First-principles data

* SrAl<sub>2</sub>Se<sub>4</sub> (strontium aluminum selenide) in Cccm: r²SCAN+rVV10 incompressibility 37 GPa
* LaRhPdGe<sub>2</sub> (lanthanum rhodium palladium germanide) in P4/nmm: DFT-r2SCAN interband ε<sub>2</sub> at 0.5 eV 81, interband ε<sub>2</sub> at 0.75 eV 59, interband ε<sub>2</sub> at 1 eV 38, interband ε<sub>2</sub> at 1.25 eV 22, interband ε<sub>2</sub> at 1.5 eV 13, interband ε<sub>2</sub> at 2 eV 8.2
* CrGeSe3 in P21/m: r²SCAN+rVV10 EFG V<sub>zz</sub> (Cr) 1.46 ×10²¹ V/m², electric field gradient asymmetry η at the chromium nucleus 0.16, magnitude of C<sub>Q</sub>(Cr) 5.31 MHz, maximum chromium nuclear quadrupole resonance (NQR) frequency 2.66 MHz, EFG V<sub>zz</sub> (Ge) -2.29 ×10²¹ V/m², electric field gradient asymmetry η at the germanium nucleus 0.58
* Mg-Ni-Pd-Ga compound MgNiPdGa in F-43m: DFT-r2SCAN average Bader charge of Mg 1.60 e, average Bader charge of Ni -0.59 e, average Bader charge of Pd -1.17 e, average Bader charge of Ga 0.16 e
* Ca<sub>3</sub>(SO<sub>4</sub>)<sub>3</sub>·2H<sub>2</sub>O in C2: DFT-r2SCAN distance to the convex hull 17 meV atom⁻¹, cohesive energy of the solid 4.71 eV atom⁻¹, ρ 2.80 g/cm³
* La<sub>2</sub>Pd<sub>2</sub>Si (lanthanum palladium silicide) in Immm: DFT-r2SCAN La-5d N(E<sub>F</sub>) per eV per La atom 0.39, La-4f N(E<sub>F</sub>) per eV per La atom 0.050, Pd-4d N(E<sub>F</sub>) per eV per Pd atom 0.11, Si-3p N(E<sub>F</sub>) per eV per Si atom 0.20
* BiPt<sub>3</sub>O<sub>6</sub> (bismuth platinum oxide) in Cmmm: DFT-r2SCAN reflectance (λ = 450 nm) 34 %, reflectance (λ = 550 nm) 30 %, reflectance (λ = 633 nm) 32 %, reflectance (λ = 650 nm) 31 %
* La-Mg-Zn compound La<sub>3</sub>Mg<sub>4</sub>Zn<sub>4</sub> in Immm: DFT-r2SCAN DOS at E<sub>F</sub> 0.77 per eV per atom
* Pb4AsPCl2 in P2/m: r²SCAN+rVV10 calculated E<sub>gap</sub> 0.0 eV
* WICl<sub>3</sub> in C2/c: r²SCAN+U+rVV10 shifted to the HSE06 gap RI (long-wavelength limit) 2.28, electronic dielectric constant 5.21, n at 589 nm 2.29, Δn (long-wavelength limit) 0.159, birefringence (λ = 589 nm) 0.420, threshold energy for direct absorption of 1 per micrometer 1.51 eV
* C14H12F2MnO6 in P21/c: r²SCAN+rVV10 shifted to the HSE06 gap n (λ = 589 nm, E at 22° to c) 1.52, refractive index for 589 nm light polarised parallel to the b-axis 1.82, real part of the refractive index at 589 nm with the electric field 28° off the a axis 1.90
* W-Pd compound WPd<sub>3</sub> in Pmmn: DFT-r2SCAN W 5d orbital occupancy per atom 4.7, band center ε_5d − E<sub>F</sub> of occupied W states -3.12 eV, Pd 4d orbital occupancy per atom 9.2, band center ε_4d − E<sub>F</sub> of occupied Pd states -3.74 eV